| Formula | Space group | Method | Static k value |
|---|---|---|---|
| InAlO3 | R-3 | DFT-PBEsol | 12.4 |